DFT results

r²SCAN+rVV10 shifted to the HSE06 gap gives Na2 Pu1 Sb1 Se4 (space group P2/m) a calculated absorption threshold measured from the band-gap energy of 0.58 eV, a direct absorption onset at α = 10 μm⁻¹ of 2.96 eV, a direct-transition absorption coefficient α(589 nm) of 8.1 per μm and a photovoltaic efficiency limit of a 0.5 μm film from direct optical transitions of 16.8 %.
DFT (r2SCAN) predicts that As1 Sb3 Sc6 Se2 (space group C2/m) has a calculated bandgap energy of 0.00 eV.